Computed values

- BaGa2Te4 (space group Cccm), temperature: 300, grain: 50: DFT-r2SCAN relative weight of four-phonon processes in the scattering of heat-conducting phonons at room temperature (r2SCAN Boltzmann transport) 8 %, phonon mean free path at 50% cumulative lattice thermal conductivity at room temperature (BTE, r2SCAN) 24.8 nm, fraction of bulk lattice thermal conductivity retained at a grain size of 50 nm at room temperature (r2SCAN) 62 %
- Nb4CoGe (space group P4/mcc): r2SCAN with the coupling to phonons r2SCAN Sommerfeld coefficient 18.91 mJ/(mol K²)
- Rh3LuB2 (space group P6/mmm): anisotropic Eliashberg theory in r2SCAN anisotropic Migdal–Eliashberg critical temperature T_c calculated with r²SCAN 7.2 K
- Nb4Ag2O11 (space group Cc): DFT-r2SCAN density 6.09 g/cm3, decomposition energy (negative if stable) 4 meV atom⁻¹, cohesive energy E_c 6.11 eV per atom
- Ga2Te3 (space group Cc): DFT-r2SCAN average volume per atom 32 Å3/atom
- PtLi2Sb (space group F-43m): DFT-r2SCAN lowest plasma energy ħω_p over all polarisations 6.18 eV, total solar absorptance of a smooth, flat surface 38 %, −Re(ε)/Im(ε) at a wavelength of 633 nm 1.34, spectral reflectance at 633 nm 56 %, visible light transmittance of a film 10 nm thick 79 %, ΔR between polarizations at 633 nm 0 points
- Ta2Hf2Ca3O12 (space group Pn-3): DFT-r2SCAN formation energy -3.5 eV per atom
- MgAl2As2Se2S2 (space group P-3m1): optB86b-vdW average volume per atom 23 Å3/atom
- Sc2Hf2Ti2C (space group R-3m): the learned potential PET-MAD, at its own relaxed structure and not DFT's volume V after geometry optimisation with a machine-learned force field 18.81 Å3/atom, formation energy from a machine learning potential at its own optimized geometries -0.301 eV per atom, MLIP energy above competing phases (MLIP-relaxed structures) 35 meV atom⁻¹
- SiSe2 (space group R3): DFT-r2SCAN density 3.52 g/cm3, decomposition energy (negative if stable) 36 meV atom⁻¹, cohesive energy E_c 3.73 eV per atom; vs observed: SiSe2 (Ibam): density = 3.65 g/cm³; SiSe2 (phase not stated): cohesive energy = 3.61 eV per atom (heats of formation)
- Hf2TaTe2 (space group I4/mmm): r2SCAN+rVV10 maximum plasma frequency over all directions 4.14 eV, average in-plane plasma frequency 4.14 eV
- Bi2BaS4 (space group Pnma): G0W0 with spin-orbit coupling calculated band gap 1.4 eV